formula  symmetry  case  method  remark  surface energy [J m-2]
AlN  Fm-3m  (001) surface, 8.1 Å film  PBEsol+D3  doubtful: it includes the strain energy of another functional's geometry  1.97
orthorhombic indium monosulfide  -  (010) face, 10.7 Å film  MACE-MPA-0+D3(BJ) (machine-learned potential)  -  0.85